Simulation summary

DFT (PBEsol) run on HfLi2O3 (100) surface (space group C2/m), film thickness 18.7 Å finished: electron affinity = 2.03 eV
DFT (PBE) run on SnGe4Si (100) surface (space group Imm2), 6.1 Å thick hydrogen-passivated film finished: electron affinity = 3.51 eV
DFT (PBE) run on In2SeS (space group P-3m1), atomically thin sheet, 1L nanosheet (remark: doubtful) finished: electron affinity = 4.73 eV
DFT (PBEsol) run on As2Sb2SeTe2S3, sheet (remark: doubtful) finished: electron affinity = 5.20 eV
DFT-LDA run on Al3InSc2N6 (10-10) surface (space group P31m), film thickness 14.8 Å finished: electron affinity = 2.39 eV
PW91 run on CSi3 (11-20) surface (space group P3m1), film thickness 3.4 Å finished: electron affinity = 4.51 eV
PBE+D3(BJ) run on InTe (space group P6_3/mmc), atomically thin sheet, 2 ML finished: electron affinity = 4.08 eV
r2SCAN+D3(BJ) run on Li2ClF (space group P4/mmm), (110) surface, 7.2 Å film (remark: doubtful: the cells may differ in a second way, such as a distortion that only some of them made, so their differences needn't come from the stated change) finished: electron affinity = 0.76 eV
WC run on MoW2S6 (space group Cm), atomically thin sheet, 1L nanosheet finished: electron affinity = 4.07 eV
DFT (PBEsol) run on AlN (space group Fm-3m), (001) surface, 6.1 Å film finished: electron affinity = 1.67 eV; vs measured: AlN (P63mc): electron affinity = 1.9 eV
r2SCAN meta-GGA run on Bi2Sb2Te5Se, atomically thin sheet (remark: doubtful) finished: electron affinity = 4.25 eV
rev-vdW-DF2 run on CdI2-type PtSe2, atomically thin sheet, 2 ML finished: electron affinity = 4.71 eV
HSE06@PBE run on GaInN2 (11-20) surface (space group R3m), film thickness 6.8 Å finished: electron affinity = 4.53 eV
HSEsol run on SnBiSbTe4 (space group R3m), sheet, 2 layers (remark: doubtful) finished: electron affinity = 4.53 eV
r2SCAN+rVV10 run on TiLaKO4 (100) surface (space group P4/nmm), film thickness 3.8 Å finished: electron affinity = 1.51 eV
HSE06@PBE run on MgGeO3 (space group C2/m), (100) surface, 11.6 Å film finished: electron affinity = 4.81 eV
DFT (PBEsol) run on Sc4YN5 (001) surface (space group I4/m), film thickness 6.8 Å finished: electron affinity = 3.29 eV
DFT (PBEsol) run on AgYTe2 (100) surface (space group P-42_1m), film thickness 17.3 Å finished: electron affinity = 4.62 eV
rSCAN run on wurtzite GaP (10-10) surface, film thickness 10.0 Å finished: electron affinity = 3.84 eV; vs measured: GaP (F-43m): electron affinity = 3.7 eV
HSE06@PBE run on ZnSiCS, (11-20) film, about 8 Å thick (on the ordered crystal's own axes), with O for the outermost S finished: electron affinity = 3.68 eV
DFT (PBE) run on Cs2TeI6 (space group Fm-3m), (111) surface, 20.1 Å film finished: electron affinity = 4.26 eV
DFT (PBE) run on SrTe2 (001) surface (space group Pa-3), film thickness 4.0 Å finished: electron affinity = 3.11 eV
DFT (PBE) run on SrCaPBr (space group P4/mmm), (110) surface, 6.1 Å film finished: electron affinity = 2.35 eV
PBE0+D3(BJ) run on ZrHfS4 (space group P2/m), atomically thin sheet, 1L nanosheet finished: electron affinity = 4.76 eV